formula, space group, case, method, remark, result
InGaSSe, No. 160, "2D sheet, N = 2 layers", DFT-HSE06, -, calculated E_gap 2.04 eV
europium hexaboride (EuB₆), No. 221, "europium-site sodium, site fraction 1/4", MACE-MPA-0 (machine-learned potential), -, substitution energy 2.49 eV
A15 trivanadium silicide, -, -, DFT-PBEsol, doubtful, D(E) averaged from about 0.4 eV below to about 0.4 eV above EF 1.181 states/eV per atom
BNbS₄, No. 141, -, DFT-PBEsol, -, volume 17.0 Å³ per atom
scandium gallium nitride (ScGaN₂), No. 156, "(112̄0) facet, 8.4 Å thick film", PET-OMAD-S+D3(BJ) (machine-learned potential), -, surface formation energy 1.84 J/m^2
Cd3Se2Te, P21, "S substituting for Se (site 1 of 2), 1 in 8", PET-OMat-S (machine-learned potential), -, substitution energy 0.03 eV
tungsten molybdenum sulfide (WMo₂S₆), No. 8, -, HSE06@PBE, -, calculated E_gap 1.30 eV
rhenium ditelluride (ReTe₂), No. 205, "(110) facet, 9.2 Å thick film", optB86b-vdW, -, D(E) averaged from about 0.2 eV below to about 0.2 eV above EF 0.713 states/eV per atom